Simulation summary

compound; space group; case; method; ΔE_f [eV]
orthorhombic Ni4Nb2O9; #60; neutral missing O atom (VO), O-rich conditions; GGA-PBEsol; 3.3
Cu2MgSnS4; #31; neutral missing Cu atom (VCu), Cu-rich conditions; r2SCAN meta-GGA; 0.7
Na2Ti3O7-type Li2Ti3O7; -; neutral missing O atom (VO), O-rich conditions; r2SCAN meta-GGA; 5.6
Ag2ZnIn2S5; #8; neutral missing In atom (VIn), In-rich conditions; r2SCAN meta-GGA; 3.5